First-principles data

| compound | symmetry | case | lab value | method | remark | result |
|---|---|---|---|---|---|---|
| Sc2HgAl | P4/mmm, no. 123 | - | - | LDA | - | N(E) within ~0.4 eV of E_F 0.766 states/eV per atom |
| ordered Sn3.5Ge1.5Pb | P3m1, no. 156 | - | - | HSE06 | - | N(E) within ~0.4 eV of E_F 0.083 states/eV per atom |
| WIn2BiO8 | Cmmm | - | - | TPSS | - | N(E) within ~0.4 eV of E_F 0.108 states/eV per atom |
| LaNiGe3 | Fmm2 | - | - | HSE06 | - | N(E) within ~0.4 eV of E_F 0.208 states/eV per atom |
| BaLa2Pt3Sn3 | R32, no. 155 | - | - | rev-vdW-DF2 | - | N(E) within ~0.4 eV of E_F 0.614 states/eV per atom |
| Nb11Os | Immm, no. 71 | at p = 6 GPa | - | r2SCAN+SOC | - | N(E) within ~0.4 eV of E_F 1.037 states/eV per atom |
| FeHfSb2 | P-3m1, no. 164 | - | - | r2SCAN | - | N(E) within ~0.4 eV of E_F 0.529 states/eV per atom; highest zone-center phonon frequency of the computed cell 253.7 1/cm |
| Pd4Pt4Ag | I4/mmm, no. 139 | - | - | WC | - | N(E) within ~0.4 eV of E_F 1.485 states/eV per atom |
| Ga2Al3Se8 | C2/m, no. 12 | - | - | HSE06 | - | N(E) within ~0.4 eV of E_F 0.230 states/eV per atom |
| MgScCo2Ni2 | Imm2, no. 44 | - | - | r2SCAN+rVV10 | - | N(E) within ~0.4 eV of E_F 0.703 states/eV per atom; spin polarization around the Fermi energy -42.03 %; largest single-site spin moment (m_max) 1.656 μB; mixing enthalpy with respect to F-43m MgScNi4 and F-43m MgScCo4 23.98 meV/atom |
| HfSi5C4Ge2 | P3m1, no. 156 | - | - | LAK | - | N(E) within ~0.4 eV of E_F 0.183 states/eV per atom |
| SnZr3STe7 | P3m1 | - | - | r2SCAN+rVV10 | - | N(E) within ~0.4 eV of E_F 0.258 states/eV per atom |
| Zr5MoN6 | P-6m2, no. 187 | - | - | PBEsol | - | N(E) within ~0.4 eV of E_F 0.412 states/eV per atom |
| TiZrBi | I4/mmm, no. 139 | - | - | optB86b-vdW | - | N(E) within ~0.4 eV of E_F 1.146 states/eV per atom |
| Cr3Pd2 | Fmmm, no. 69 | - | - | HISS | - | N(E) within ~0.4 eV of E_F 0.658 states/eV per atom |
| Au2Zn | C2/m, no. 12 | - | - | LDA | - | N(E) within ~0.4 eV of E_F 0.261 states/eV per atom |
| Ni10SnSb | C2/m, no. 12 | - | - | HISS | - | N(E) within ~0.4 eV of E_F 0.598 states/eV per atom; mixing enthalpy with respect to Cmmm Ni5Sb and Cmmm Ni5Sn 150.6 meV/atom |
| NbV7Ru4 | Cm, no. 8 | - | - | r2SCAN | - | N(E) within ~0.4 eV of E_F 0.776 states/eV per atom; arithmetic mean of the Voigt and Reuss shear moduli 106.8 GPa; VRH-averaged elastic modulus E 279.7 GPa; highest zone-center phonon frequency of the computed cell 354.0 1/cm; mixing enthalpy with respect to I4/mmm V2Ru and I4/mmm Nb2Ru 25.72 meV/atom; ν (Hill average) 0.310 |
| PdNi2 | Fmmm, no. 69 | - | - | LDA | - | N(E) within ~0.4 eV of E_F 1.573 states/eV per atom; spin polarization around the Fermi energy -58.63 %; largest single-site spin moment (m_max) 0.690 μB |
| W3VSi2C6 | P3m1 | at 10 GPa | - | WC | - | N(E) within ~0.4 eV of E_F 0.479 states/eV per atom |
| Sc3HfZr2Ni6 | C2/m, no. 12 | +1% (001) biaxial strain | - | r2SCAN | - | N(E) within ~0.4 eV of E_F 0.783 states/eV per atom; strain energy 1.577 meV/atom; avg. in-plane stress (+ = tension) 1.548 GPa |
| Y2ScPt6Pd3 | C2/m, no. 12 | +1.5% (010) biaxial strain | - | r2SCAN+SOC | - | N(E) within ~0.4 eV of E_F 0.672 states/eV per atom; strain energy 7.000 meV/atom; avg. in-plane stress (+ = tension) 4.429 GPa |
| FeSn2 | I4/mcm | - | ordered moment 1.64 μB (C16 (CuAl2 type), for Fe, 5 K) | HSE06 | not the ground state | N(E) within ~0.4 eV of E_F 0.370 states/eV per atom; spin polarization around the Fermi energy 0.24 %; largest single-site spin moment (m_max) 2.952 μB |
| ordered NiGe0.5Si0.5 | Pmn21, no. 31 | - | - | SCAN | - | N(E) within ~0.4 eV of E_F 0.274 states/eV per atom |
| Ba2NaIn | Immm | - | - | HISS | - | N(E) within ~0.4 eV of E_F 0.793 states/eV per atom |
| SrCaRh4Sn4 | Cmmm, no. 65 | - | - | HSE06 | - | N(E) within ~0.4 eV of E_F 0.310 states/eV per atom; highest zone-center phonon frequency of the computed cell 232.6 1/cm; mixing enthalpy with respect to I4/mmm SrRh2Sn2 and I4/mmm CaRh2Sn2 1.459 meV/atom |
| Zr8AgAuIn2 | C2/m | +3% biaxial strain in the (001) plane | - | optB86b-vdW | - | N(E) within ~0.4 eV of E_F 1.034 states/eV per atom |
| MoTi5N6 | P4/mmm, no. 123 | - | - | r2SCAN | - | N(E) within ~0.4 eV of E_F 0.471 states/eV per atom |
| AgNi3AuSn | R3m | - | - | r2SCAN+rVV10 | - | N(E) within ~0.4 eV of E_F 1.022 states/eV per atom |
| Al2PN | P4/mmm, no. 123 | - | - | HSE06 | - | N(E) within ~0.4 eV of E_F 0.112 states/eV per atom; highest zone-center phonon frequency of the computed cell 560.9 1/cm |
| Hf2Zr4Ga3O3 | P1, no. 1 | - | - | r2SCAN | - | N(E) within ~0.4 eV of E_F 0.635 states/eV per atom; highest zone-center phonon frequency of the computed cell 449.8 1/cm; mixing enthalpy with respect to R3m Hf2GaO and R3m Zr2GaO -1.074 meV/atom |
| Nb10CoRh | C2/m, no. 12 | +1.5% (100) biaxial strain | - | rVV10 | - | N(E) within ~0.4 eV of E_F 0.951 states/eV per atom |